Task: estimate the ωB97M-V//ωB97X-D3(BJ) result for the reactant complex of the gas-phase abstraction Rh(MeCp)(chd) + O → Rh(cyclo[C(CH2)CHCHCHCH])(chd) + OH (triplet; chd: 1,3-cyclohexadiene) (remark: not checked against measurements).
Answer: H − H(separated reactants) at 298 K -174.8 kJ/mol

Task: estimate the r²SCAN+rVV10 result for a single Co atom adsorbed on clean InAs(110) (remark: this method missed its lab check on metal adatoms; the adatom is only metastable, as it can enter the surface; the adatom is metastable, as it's lower once it enters or rearranges the surface; it lies within the top layers, so is no ordinary adatom).
Answer: adatom adsorption energy, E_ads = E(slab+atom) − E(slab) − E(atom) -2.693 eV